Relaxed structures from a DFT study of the gas-phase protolysis ScCl3 + PH3 → Sc(PH2)Cl2 + HCl

They can include metastable forms and fragments. Learned potentials proposed many of the starting structures.

A free molecule (2 Cl, 2 H, 1 P and 1 Sc atoms, singlet), relaxed in ωB97X-D3(BJ):
6
pbc="F F F"
Sc 0.027 -0.696 0.569
Cl 2.097 -1.559 0.96
Cl -1.958 -1.75 0.925
P -0.08 1.661 -0.248
H -1.079 1.114 -1.116
H 0.994 1.23 -1.09
